Crystal	Symmetry	Theory	Result
PbBeSi2O6	C2/c	r2SCAN meta-GGA	nearest neighbours (Si–O) 1.61 Å; nearest neighbours (Be–O) 1.62 Å; nearest neighbours (Pb–O) 2.34 Å
monoclinic ilvaite CaFe3Si2O8(OH)	-	r2SCAN+U	energy of formation -2.4 eV per atom
Gd2O2(CO3)	Ama2	r2SCAN shifted to the HSE06 gap	refractive index at 589 nm (along a) 1.92; refractive index at 589 nm (along b) 1.85; refractive index at 589 nm (along c) 1.90
C13H18N2O7	P1	r2SCAN+rVV10 shifted to the HSE06 gap	refractive index at 589 nm (at 41° from a) 1.51; refractive index at 589 nm (at 14° from b) 1.67; refractive index at 589 nm (at 49° from a) 1.79